DFT results

| crystal | symmetry | case | method | heat of formation [eV atom⁻¹] |
|---|---|---|---|---|
| InAlSe₂ | #15 | - | r²SCAN+rVV10 | -0.76 |
| Hf4AgHg | P4/mmm | - | r²SCAN+rVV10 | -0.15 |
| AgVF₆ | #11 | spin-unpolarized | r2SCAN meta-GGA | -2.55 |
| Ni₂InSnO₆ | #146 | - | r2SCAN meta-GGA | -1.48 |
| Fe₄GaAl₃ | #47 | - | r2SCAN meta-GGA | -0.22 |
| Ta₂CN | #194 | - | r2SCAN meta-GGA | -0.91 |
| Li₄Mg₂Mn₂Sc₃AlO₁₂ | #5 | - | r²SCAN+U | -2.96 |
| Rb₂NaGdH₆ | #225 | - | HSE06 hybrid DFT | -0.27 |
| Hg₂Co₂O₇ | #227 | - | r2SCAN meta-GGA | -0.63 |
| NbNi6Be | Pm-3m | - | r2SCAN meta-GGA | -0.21 |
| YB3C3 | P6322 | - | HSE06 hybrid DFT | -0.30 |
| KHf₇NbC₂N₈ | #6 | - | r2SCAN meta-GGA | -1.56 |
| PaVO₅ | #57 | - | DFT (PBEsol) | -3.00 |
| Pd₇Se₄ | #18 | - | HSE06 hybrid DFT | -0.39 |
| Na₂Bi₂Ti₃O₁₀ | #7 | - | r²SCAN+rVV10 | -2.59 |
| La₂₉As₂₄Te₄Se₃ | #139 | - | r²SCAN+rVV10 | -1.84 |
| Mg₃Co₂ | #213 | - | r2SCAN meta-GGA | 0.10 |
| Ag₂S₃ | #15 | - | r²SCAN+rVV10 | 0.01 |
| Cu₅Sn₄ | #1 | - | r2SCAN meta-GGA | 0.04 |
| LuWO4Br | P4/nmm | - | r2SCAN meta-GGA | -2.69 |
| Ti3SnO | Cmcm | - | r2SCAN meta-GGA | -1.31 |
| EuTl₃ | #194 | - | r2SCAN meta-GGA | -0.34 |
| Ba₃₁O₃₀(OH)Br | #1 | - | PBE0 | -2.54 |
| Nd₃AsTe₃ | #214 | - | r²SCAN+rVV10 | -1.70 |
| Sc3AlN2 | P63/mmc | - | r²SCAN+rVV10 | -1.62 |
| HgIn₂GaSnP₅ | #5 | - | r²SCAN+rVV10 | -0.24 |
| half-Heusler HfPdSn | #216 | - | r2SCAN meta-GGA | -0.77 |
| Mo₃Te₃I | #148 | - | r2SCAN meta-GGA | -0.33 |
| ZrOs₂Si₂ | #139 | - | r2SCAN meta-GGA | -0.66 |
| Sb2TeSe2 | Pnma | - | r²SCAN+D4 | -0.21 |
| Ca₁₁Si₄O₁₉ | #8 | - | r2SCAN meta-GGA | -3.25 |
| YMo3O11 | P21 | - | r²SCAN+U | -2.12 |